Computed values

When vanadium disulfide (VS2) (space group #187) is calculated with r2SCAN+rVV10, the monolayer EA is 5.82 eV, the net moment μ_net of the free-standing layer is 1 μB per formula unit, the geometric thickness of one layer (without vdW radii) is 2.96 angstrom, the single-layer strain on separation from the parent crystal is 0.0 %, the interlayer d-spacing of the bulk is 6.60 angstrom and the minimum interlayer atom–atom distance is 3.64 angstrom. We ran r2SCAN+rVV10 on ScH2Br (space group R-3m) and found that its monolayer EA is 3.85 eV, its geometric thickness of one layer (without vdW radii) is 6.68 angstrom, its single-layer strain on separation from the parent crystal is 0.0 %, its interlayer d-spacing of the bulk is 9.96 angstrom and its minimum interlayer atom–atom distance is 3.85 angstrom. We ran r2SCAN+rVV10 on GeSb (space group R-3m) and found that its monolayer EA is 4.31 eV, its geometric thickness of one layer (without vdW radii) is 4.89 angstrom, its single-layer strain on separation from the parent crystal is -0.5 %, its interlayer d-spacing of the bulk is 8.09 angstrom and its minimum interlayer atom–atom distance is 3.97 angstrom. We ran r2SCAN+rVV10 on AgAuBr2 (space group C2/m) and found that its monolayer EA is 4.00 eV, its geometric thickness of one layer (without vdW radii) is 3.98 angstrom, its interlayer d-spacing of the bulk is 6.22 angstrom and its minimum interlayer atom–atom distance is 3.65 angstrom. We ran r2SCAN+rVV10 on SnAs (space group C2/m) and found that its monolayer EA is 3.87 eV, its geometric thickness of one layer (without vdW radii) is 5.72 angstrom, its interlayer d-spacing of the bulk is 6.82 angstrom and its minimum interlayer atom–atom distance is 3.38 angstrom. We ran r2SCAN+rVV10 on lead sulfide (PbS) (space group #139) and found that its monolayer EA is 2.52 eV, its geometric thickness of one layer (without vdW radii) is 2.88 angstrom, its single-layer strain on separation from the parent crystal is 0.2 %, its interlayer d-spacing of the bulk is 6.51 angstrom and its minimum interlayer atom–atom distance is 3.65 angstrom. We ran r2SCAN+rVV10 on Sn2TeS6 (space group #162) and found that its monolayer EA is 4.97 eV, its geometric thickness of one layer (without vdW radii) is 2.97 angstrom, its single-layer strain on separation from the parent crystal is 0.0 %, its interlayer d-spacing of the bulk is 5.99 angstrom and its minimum interlayer atom–atom distance is 3.61 angstrom. We ran r2SCAN+rVV10 on SnP2O6F2 (space group #147) and found that its monolayer EA is 3.35 eV, its geometric thickness of one layer (without vdW radii) is 6.27 angstrom, its single-layer strain on separation from the parent crystal is -0.4 %, its interlayer d-spacing of the bulk is 6.66 angstrom and its minimum interlayer atom–atom distance is 2.92 angstrom. When PbMgAcI (space group #166) is calculated with r2SCAN+rVV10, the monolayer EA is 3.43 eV, the geometric thickness of one layer (without vdW radii) is 11.61 angstrom, the single-layer strain on separation from the parent crystal is 0.0 %, the interlayer d-spacing of the bulk is 14.84 angstrom and the minimum interlayer atom–atom distance is 4.28 angstrom. We ran r2SCAN+rVV10 on PdNi2Se6 (space group #12) and found that its monolayer EA is 4.97 eV, its geometric thickness of one layer (without vdW radii) is 2.67 angstrom, its interlayer d-spacing of the bulk is 4.95 angstrom and its minimum interlayer atom–atom distance is 3.08 angstrom. When CoTa2S5 (space group Cmcm) is calculated with r2SCAN+rVV10, the monolayer EA is 5.59 eV, the geometric thickness of one layer (without vdW radii) is 4.18 angstrom, the single-layer strain on separation from the parent crystal is 0.0 %, the interlayer d-spacing of the bulk is 6.18 angstrom and the minimum interlayer atom–atom distance is 3.56 angstrom. We ran r2SCAN+rVV10 on RhTlO2 (space group #11) and found that its monolayer EA is 2.73 eV, its geometric thickness of one layer (without vdW radii) is 5.69 angstrom, its interlayer d-spacing of the bulk is 7.10 angstrom and its minimum interlayer atom–atom distance is 3.40 angstrom. When CdIn2I2Br2 (space group C2/m) is calculated with r2SCAN+rVV10, the monolayer EA is 3.31 eV, the geometric thickness of one layer (without vdW radii) is 4.11 angstrom, the interlayer d-spacing of the bulk is 7.03 angstrom and the minimum interlayer atom–atom distance is 3.57 angstrom. When C14H9Cu2N5S2 (space group #4) is calculated with r2SCAN+rVV10, the monolayer EA is 2.05 eV, the geometric thickness of one layer (without vdW radii) is 12.39 angstrom, the interlayer d-spacing of the bulk is 8.45 angstrom and the minimum interlayer atom–atom distance is 2.40 angstrom. We ran r2SCAN+rVV10 on MgSr2I6 (space group #12) and found that its monolayer EA is 2.69 eV, its geometric thickness of one layer (without vdW radii) is 3.78 angstrom, its interlayer d-spacing of the bulk is 7.02 angstrom and its minimum interlayer atom–atom distance is 4.22 angstrom. We ran r2SCAN+rVV10 on RhAsS4 (space group #12) and found that its monolayer EA is 5.12 eV, its geometric thickness of one layer (without vdW radii) is 2.69 angstrom, its interlayer d-spacing of the bulk is 5.63 angstrom and its minimum interlayer atom–atom distance is 3.55 angstrom.